Calculated properties

β-Al0.75Ga1.25O3/β-Ga2O3 on β-Ga2O3(001) by a dielectric-dependent hybrid with spin–orbit coupling -> ΔEc (β-Ga2O3 relative to β-Al0.75Ga1.25O3) -0.633 eV, theoretical energy gap of β-Al0.75Ga1.25O3 5.71 eV, theoretical energy gap of β-Ga2O3 5.04 eV
interface of InxGa1−xAs (x = 0.0625) with AlxGa1−xAs (x = 0.0625), coherently strained to (001)-oriented In0.0625Ga0.9375As by HSE06 with spin–orbit coupling -> ΔEc (Al0.0625Ga0.9375As relative to In0.0625Ga0.9375As) 0.116 eV, ΔEv (In0.0625Ga0.9375As relative to Al0.0625Ga0.9375As) 0.0304 eV, theoretical energy gap of In0.0625Ga0.9375As 1.17 eV, theoretical energy gap of Al0.0625Ga0.9375As 1.32 eV
interface of InxGa1−xAs (x = 0.75) with InxGa1−xAs (x = 0.5), coherently strained to (001)-oriented In0.5Al0.5As by HSE06 with spin–orbit coupling -> ΔEc (In0.5Ga0.5As relative to In0.75Ga0.25As) 0.144 eV, ΔEv (In0.75Ga0.25As relative to In0.5Ga0.5As) 0.0742 eV, theoretical energy gap of In0.75Ga0.25As 0.450 eV, theoretical energy gap of In0.5Ga0.5As 0.668 eV
interface of β-(AlxGa1−x)2O3 (x = 0.625) with β-Al1.25In0.25Ga0.5O3, coherently strained to (001)-oriented β-Al0.5Ga1.5O3 by a dielectric-dependent hybrid with spin–orbit coupling -> ΔEc (β-Al1.25In0.25Ga0.5O3 relative to β-Al1.25Ga0.75O3) -0.489 eV, theoretical energy gap of β-Al1.25Ga0.75O3 6.49 eV, theoretical energy gap of β-Al1.25In0.25Ga0.5O3 6.00 eV
Si0.75Ge0.25/Si on Si0.75Ge0.25(110) by HSE06 with spin–orbit coupling -> ΔEc (Si relative to Si0.75Ge0.25) -0.135 eV, ΔEv (Si0.75Ge0.25 relative to Si) 0.152 eV, theoretical energy gap of Si0.75Ge0.25 1.04 eV, theoretical energy gap of Si 1.05 eV; vs expt.: the interface of Si with Si0.75Ge0.25: conduction band offset 0 eV (in size, film, strained, on unstrained Si (y = 0), error 60 meV, in situ x-ray photoemission); the interface of Si0.75Ge0.25 with Si: valence band offset 0.13 eV (Si0.75Ge0.25's edge is the higher)
Hg0.5625Cd0.4375Se/Hg0.5625Cd0.4375S on CdS0.375Se0.625(001) by HSE06 with spin–orbit coupling -> ΔEc (Hg0.5625Cd0.4375S relative to Hg0.5625Cd0.4375Se) 0.197 eV, ΔEv (Hg0.5625Cd0.4375Se relative to Hg0.5625Cd0.4375S) 0.378 eV, theoretical energy gap of Hg0.5625Cd0.4375Se 0.370 eV, theoretical energy gap of Hg0.5625Cd0.4375S 0.945 eV
interface of AlxGa1−xN (x = 0.625) with AlxGa1−xN (x = 0.6875), coherently strained to (10−10)-oriented Al0.6875Ga0.3125N by HSE06 with spin–orbit coupling -> ΔEc (Al0.6875Ga0.3125N relative to Al0.625Ga0.375N) 0.0736 eV, theoretical energy gap of Al0.625Ga0.375N 4.64 eV, theoretical energy gap of Al0.6875Ga0.3125N 4.77 eV
Al0.25Ga0.75As0.6875P0.3125/GaAs on AlAs(001) by HSE06 with spin–orbit coupling -> ΔEc (GaAs relative to Al0.25Ga0.75As0.6875P0.3125) -0.324 eV, ΔEv (Al0.25Ga0.75As0.6875P0.3125 relative to GaAs) -0.228 eV, theoretical energy gap of Al0.25Ga0.75As0.6875P0.3125 1.82 eV, theoretical energy gap of GaAs 1.27 eV
interface of In0.375Al0.4375Ga0.1875As with In0.125Ga0.875As0.375Sb0.625, coherently strained to (001)-oriented InP by HSE06 with spin–orbit coupling -> ΔEc (In0.125Ga0.875As0.375Sb0.625 relative to In0.375Al0.4375Ga0.1875As) 0.0297 eV, ΔEv (In0.375Al0.4375Ga0.1875As relative to In0.125Ga0.875As0.375Sb0.625) -0.774 eV, theoretical energy gap of In0.375Al0.4375Ga0.1875As 1.28 eV, theoretical energy gap of In0.125Ga0.875As0.375Sb0.625 0.531 eV
InAs/AlAs on In0.9625Ga0.0375P(001) by HSE06 with spin–orbit coupling -> ΔEc (AlAs relative to InAs) 0.791 eV, ΔEv (InAs relative to AlAs) 0.557 eV, theoretical energy gap of InAs 0.317 eV, theoretical energy gap of AlAs 1.67 eV
interface of Ge with Si1−xSnx (x = 0.09375), coherently strained to (110)-oriented Si by HSE06 with spin–orbit coupling -> ΔEc (Si0.90625Sn0.09375 relative to Ge) -0.282 eV, ΔEv (Ge relative to Si0.90625Sn0.09375) 0.659 eV, theoretical energy gap of Ge 0.173 eV, theoretical energy gap of Si0.90625Sn0.09375 0.550 eV
interface of Si1−xGex (x = 0.4375) with Si1−xGex (x = 0.84375), coherently strained to (110)-oriented Ge by HSE06 with spin–orbit coupling -> ΔEc (Si0.15625Ge0.84375 relative to Si0.5625Ge0.4375) 0.148 eV, ΔEv (Si0.5625Ge0.4375 relative to Si0.15625Ge0.84375) -0.238 eV, theoretical energy gap of Si0.5625Ge0.4375 0.875 eV, theoretical energy gap of Si0.15625Ge0.84375 0.785 eV
interface of InxGa1−xAs (x = 0.25) with InxGa1−xAs (x = 0.125), coherently strained to (001)-oriented In0.40625Ga0.59375As by HSE06 with spin–orbit coupling -> ΔEc (In0.125Ga0.875As relative to In0.25Ga0.75As) 0.0666 eV, ΔEv (In0.25Ga0.75As relative to In0.125Ga0.875As) -0.0433 eV, theoretical energy gap of In0.25Ga0.75As 0.739 eV, theoretical energy gap of In0.125Ga0.875As 0.763 eV
interface of In0.1875Al0.125Ga0.6875As with Al0.5Ga0.5As0.625Sb0.375, coherently strained to (001)-oriented GaAs by HSE06 with spin–orbit coupling -> ΔEc (Al0.5Ga0.5As0.625Sb0.375 relative to In0.1875Al0.125Ga0.6875As) 0.339 eV, ΔEv (In0.1875Al0.125Ga0.6875As relative to Al0.5Ga0.5As0.625Sb0.375) -0.292 eV, theoretical energy gap of In0.1875Al0.125Ga0.6875As 1.23 eV, theoretical energy gap of Al0.5Ga0.5As0.625Sb0.375 1.28 eV
interface of AlAs1−xSbx (x = 0.875) with InAs1−xSbx (x = 0.1875), coherently strained to (001)-oriented InAs by HSE06 with spin–orbit coupling -> ΔEc (InAs0.8125Sb0.1875 relative to AlAs0.125Sb0.875) -1.30 eV, ΔEv (AlAs0.125Sb0.875 relative to InAs0.8125Sb0.1875) -0.0848 eV, theoretical energy gap of AlAs0.125Sb0.875 1.50 eV, theoretical energy gap of InAs0.8125Sb0.1875 0.112 eV
interface of AlxGa1−xAs (x = 0.3125) with In0.1875Ga0.8125As0.75P0.25, coherently strained to (001)-oriented GaAs by HSE06 with spin–orbit coupling -> ΔEc (In0.1875Ga0.8125As0.75P0.25 relative to Al0.3125Ga0.6875As) -0.298 eV, ΔEv (Al0.3125Ga0.6875As relative to In0.1875Ga0.8125As0.75P0.25) -0.106 eV, theoretical energy gap of Al0.3125Ga0.6875As 1.72 eV, theoretical energy gap of In0.1875Ga0.8125As0.75P0.25 1.31 eV